Simulation summary

| formula | space group | theory | energy of formation [eV/atom] |
|---|---|---|---|
| Sc2TiNbO7 | Cm | HSE06 | -3.23 |